{"formula": "Sc4SeS5", "case": "freestanding sheet", "xc": "GGA-PBE", "remark": "doubtful", "CBM depth below vacuum [eV]": 5.21}
{"formula": "Ni2GeSi (010)", "sg": "Pmc21, orthorhombic", "case": "film thickness 16.9 Å", "xc": "GGA-PBEsol", "N(E) within ~0.2 eV of EF [states/eV per atom]": 0.422}
{"formula": "SiGe", "sg": "I-4m2", "xc": "GGA-PBEsol", "lattice parameter a [Å]": 3.931, "lattice constant c [Å]": 16.65, "density ρ [g/cc]": 3.899, "average nearest-neighbour interatomic distance [Å]": 2.396, "minimum interatomic distance excluding H atoms [Å]": 2.374}
{"formula": "In2Al3PAs4 (010)", "sg": "Imm2, orthorhombic", "case": "film thickness 8.2 Å", "xc": "GGA-PBEsol", "CBM depth below vacuum [eV]": 4.22}